Simulation summary

We ran scalar-relativistic MP2 on an isolated neutral Ru–Sn atom pair (lowest state found, impact parameter b = 0, vs. Ecm) (remark: not checked against measurements; far from CCSD(T), as second order isn't enough) and found that its classical turning point at 1 eV is 1.852 angstrom, its classical turning point at 3 eV is 1.806 angstrom and its classical turning point at 10 eV is 1.663 angstrom.
When Mo(N(CH3)2)4 adsorbed on Mo(110) precovered with 4.6 O per nm² (1.75 nm² of surface per periodic cell) is calculated with optB88-vdW//rev-vdW-DF2 (remark: the same calculation in rev-vdW-DF2 missed its lab check on clean surfaces; an adsorbed state may be short-lived), the ΔΔE_ads vs. clean surface (positive = weaker binding) is 0.39 eV.
When the reaction O-H* + SnCl4 → O-SnCl3* + HCl on amorphous HfO2 film surface with an areal OH density of 6.7/nm² (cell footprint 1.19 nm²) is calculated with r2SCAN+rVV10 (remark: one patch of a glass that a learned potential made; the saddle may be that of another motion), the partial charge of the reacting O atom at the transition state from Bader analysis is -1.25 e, the partial charge of the reacting H atom at the transition state from Bader analysis is 0.34 e, the partial charge of the reacting Sn atom at the transition state from Bader analysis is 2.30 e and the partial charge of the reacting Cl atom at the transition state from Bader analysis is -0.29 e.
We ran rev-vdW-DF2 on *MoOI4 → *MoOI3 + *I on t-MoSi2(112) (tetragonal phase, Si-terminated) (remark: this method missed its lab check) and found that its TS energy vs. gas-phase reactant is -3.95 eV.
We ran PBEsol on HSE06 geometries on B on Ga's site next to a vacancy of Ga in wurtzite GaN in P63mc (charge -1, spin 1, about C1 symmetry, nucleus: Ga with 4 N at 1.93 to 2.00 Å, 2.0 Å from the atom with the most spin) and found that its ⁶⁹Ga quadrupole coupling constant is 13.3 MHz and its spin density integrated over the atom's Voronoi cell is -0.002 electrons.
We ran r2SCAN ΔSCF on r2SCAN+rVV10 geometries on a Si atom (in C4H11O3Si; bonded to 3 O, and to O of the surface) of the adsorbed product of the step O-Si(OEt)3* + H2O → O-Si(OH)(OEt)2* + EtOH (earlier: Si(OEt)4 binds at O-H and loses OEt as EtOH) on low-cristobalite SiO2 (101) facet terminated by single silanols at 4.9/nm² (0.61 nm⁻² coverage) (remark: not checked against measurements; the product may have lower forms) and found that its core-level Si 2p3/2 binding-energy shift (relative to Si bonded to 4 O in gaseous Si(OEt)4) is 0.94 eV, its initial-state part of the Si 2p3/2 shift (relative to Si bonded to 4 O in gaseous Si(OEt)4) is 1.40 eV and its final-state (screening) part of the Si 2p3/2 shift (relative to Si bonded to 4 O in gaseous Si(OEt)4) is -0.46 eV.
When the hydroxylated (001) surface of anatase TiO2, carrying 4.7 terminal OH per nm², with 0.8 HCl per nm² adsorbed (simulation cell with a 1.28 nm² cross-section parallel to the surface) is calculated with HSE06//r2SCAN+rVV10 (remark: a rebuilt layer, which a real surface needn't reach), the vacuum-level shift ΔE_vac from the unmodified surface, with the slab-interior potential as reference is -0.28 eV.
We ran rev-vdW-DF2 on Ti_ads on free-standing monolayer penta-PdS2 and found that its q at EF = E_VBM + Eg/2 is 0.00 e.